DFT results

distrontium divanadate in C2/m, no. 12, Mo_V center by HSE06 → donor level (+/0) above E_v 3.84 eV, donor level (+/0) below E_c 1.05 eV
La₆Bi₅Te in C2/m, no. 12, (10-1)-oriented surface, La₆Bi₅Te-terminated, with La₆Bi₅Te beneath by r²SCAN+rVV10 → shift of the outer La atoms toward the vacuum, relative to the slab midplane -0.13 angstrom, shift of the outer Bi atoms toward the vacuum, relative to the slab midplane 0.10 angstrom, shift of the outer Te atoms toward the vacuum, relative to the slab midplane 0.04 angstrom
BaZnAsF in P4/nmm, no. 129, K_Ba center by DD-RSH-CAM → acceptor level (0/-) above E_v 0.04 eV, acceptor level (0/-) below E_c 1.42 eV
Ba₄In₂O₇ in Cmcm, no. 63, (151)-oriented surface, terminated by a half layer of Ba, with InO₂ beneath, from the bulk band edges by HSE06 → E_vac − E_VBM 3.5 eV
scheelite-type ScVO4 in I41/a, Sc migration by the vacancy mechanism, charge: 3, path: the easiest that leads in all three directions by r²SCAN on a learned potential's paths → energy barrier for 3D migration 2.69 eV
monoclinic GaAlO3 in C2/m, Si on Al's site, in the growth that favours it most by r²SCAN with HSE06 band edges (remark: further charges may be stable) → formation energy for E_F in the middle of the band gap 0.38 eV
4H-carborundum, (P_C + As_Si) complex by HSE06 (remark: As_Si–P_C(+2) can rearrange into a lower defect; As_Si–P_C(0) can rearrange into a lower defect) → transition level (2+/0) above E_v 2.52 eV, transition level (2+/0) below E_c 0.62 eV
gallium mononitride, Agᵢ center by HSE06 (remark: further charges may be stable) → donor level (+/0) below E_c 0.03 eV
InSb₂Te₄ in R-3m, no. 166 by r²SCAN+rVV10 → exfoliation energy (E_exf) 21.8 meV/Å^2, E_exf 50 meV per atom, density of states D(E_F) of the free-standing layer 0.38 per eV per atom, Φ_monolayer 4.64 eV, layer thickness between outermost atomic planes 11.06 angstrom
SrGe₀.₂₅Mo₀.₇₅O₃ in P4/mmm, no. 123, configurationally random alloy by r²SCAN+U → mean Mo–O NN distance 2.02 angstrom, mean Ge–O NN distance 1.92 angstrom
SrZn2As2 in P-3m1 by r²SCAN with HSE06 band edges → p-type limit of E_F − E_V -0.94 eV, n-type pinning energy below the conduction band minimum 0.01 eV
aluminium nitride, Co_Al center by r²SCAN with HSE06 band edges → unpaired-spin count for q = +2 0.00, unpaired-spin count for q = +1 5, unpaired-spin count for q = 0 4, unpaired-spin count for q = -1 3, unpaired-spin count for q = -2 2
KCuZrSe₃ in Cmcm, no. 63, (001)-oriented surface, terminated by a half layer of KCuSe, with Se beneath by r2SCAN → occupied surface-state level above the bulk VBM 0.27 eV, unoccupied surface-state position below the conduction band edge 0.13 eV, isotropic surface stress f (tensile positive) 0.1 N/m
MgIn₂SnAs₄ in I-42m, no. 121, V_Mg center by r²SCAN+rVV10 with HSE06 band edges (remark: further charges may be stable) → zero-phonon line for hole capture in charge state +1 0.46 eV, relaxation energy for hole capture in charge state +1 0.40 eV, ⟨ħω⟩ (h⁺ capture, initial q = +1) 8 meV, Huang–Rhys factor (lower bound) for hole capture in the +1 charge state 47.8, classical barrier ΔE_b for non-radiative hole capture in the +1 charge state 0.00 eV
BaMg₂Bi₂ in P-3m1, no. 164, (0001)-oriented surface, Mg-terminated, with Bi beneath by r²SCAN+rVV10 → shift of the outer Mg atoms toward the vacuum, relative to the slab midplane -0.24 angstrom
Ba₂LaSbO₆ in R-3, no. 148, V_Sb center, defect formation energy minimized over growth conditions by r²SCAN with HSE06 band edges (remark: further charges may be stable) → E_form at the VBM (q = -3) 13.30 eV, E_form at the VBM (q = -5) 18.53 eV
Bi₃AsTe₃ in P2₁/m, no. 11, (001)-oriented surface, Te-terminated, with BiTe beneath, from the bulk band edges by HSE06 → electron affinity χ 4.5 eV
CsNO2 in P3121, K on Cs's site by r²SCAN with HSE06 band edges → unpaired-spin count for q = +1 1, unpaired-spin count for q = 0 0.00
monoclinic Y2O3 in C2/m, F on O's site, site 4i at 0.03 0 0.66 by DD-RSH-CAM → donor level (+/0) above E_v 6.20 eV, donor level (+/0) below E_c 0.72 eV, acceptor level (0/-) above E_v 6.36 eV, acceptor level (0/-) below E_c 0.56 eV
C₂H₆CuISe in P2₁/c, no. 14 by r²SCAN+rVV10 → layer thickness between outermost atomic planes 6.30 angstrom, bulk interlayer spacing 7.59 angstrom, minimum interatomic separation between neighbouring layers 2.63 angstrom
Dy₂Mo₃Si₄ in P2₁/c, no. 14, (001)-oriented surface, Mo-terminated, with Dy beneath by r2SCAN → E_vac − E_F 3.5 eV
LiGaSi₂O₆ clinopyroxene in C2/c, no. 15, Mg_Ga center by r²SCAN with HSE06 band edges (remark: further charges may be stable; The perfect crystal gains by a distortion that a defect or a carrier set off in another calculation, so it is probably unstable at 0 K, and these numbers are for the undistorted form) → acceptor level (0/-) above E_v 1.91 eV, acceptor level (0/-) below E_c 4.60 eV
PbSb2O6-type manganese(II) antimonate, (10-12)-oriented surface, O-terminated, with Sb beneath, from the bulk band edges by r²SCAN+U → E_vac − E_VBM 7.3 eV
TiNiSi-type MnCoSi, (001)-oriented surface, Mn-terminated, with Si beneath by r2SCAN → shift of the outer Mn atoms toward the vacuum, relative to the slab midplane -0.16 angstrom
Ag2MgSiTe4 in I-42m, Al on Si's site by r²SCAN+rVV10 with HSE06 band edges → acceptor level (0/-) above E_v 0.13 eV, acceptor level (0/-) below E_c 1.29 eV
inverse spinel magnesium gallium oxide in Imma, no. 74, Ga_Mg center by HSE06 → donor level (+/0) above E_v 4.51 eV, donor level (+/0) below E_c 0.04 eV
ScInF₄ in C2/c, no. 15, O_F center, on the 8f position with (x, y, z) = (0.21, 0.46, 0.69) by r²SCAN with HSE06 band edges → unpaired-spin count for q = +1 0.00, unpaired-spin count for q = 0 1, unpaired-spin count for q = -1 0.00
cesium tetrathiotungstate in Pnma, no. 62, (100)-oriented surface, CsS₂-terminated, with S, a half layer of W and CsS beneath, from the bulk band edges by HSE06 → E_vac − E_VBM 6.2 eV
CaVO₃ in P-1, no. 2, (001)-oriented surface, Ca-terminated, with 3 O beneath, from the bulk band edges by HSE06 → electron affinity χ 1.1 eV
lanthanum monosilicate in C2/c, no. 15, Zr_La center, on the 8f position with (x, y, z) = (0.15, 0.12, 0.83) by r²SCAN with HSE06 band edges → donor level (+/0) above E_v 5.34 eV, donor level (+/0) below E_c 0.94 eV, acceptor level (0/-) above E_v 6.03 eV, acceptor level (0/-) below E_c 0.25 eV
strontium hafnium oxide in Pnma, no. 62, Hᵢ center by r²SCAN with HSE06 band edges → transition level (+/-) above E_v 4.15 eV, transition level (+/-) below E_c 1.71 eV
fluorite calcium difluoride, Tb_Ca center, defect formation energy minimized over growth conditions by r²SCAN with HSE06 band edges (remark: further charges may be stable) → E_form at the VBM (q = +1) -7.32 eV, E_form at the VBM (q = -1) 10.70 eV